{"formula": "monoclinic HfO₂", "case": "(W(Hf) + Ba(Hf)) complex, charge +1, spin 1/2, about C1 symmetry, nucleus: Hf with 8 O at 2.02 to 2.88 Å, 2.17 Å from the atom with the most spin", "xc": "HSE06", "remark": "a lower, rearranged state exists; the isotropic part lacks core polarization", "A_iso(¹⁷⁷Hf) [MHz]": -9.98, "dipolar ¹⁷⁷Hf hyperfine coupling constant T (A∥ = a_iso + 2T) [MHz]": -0.58}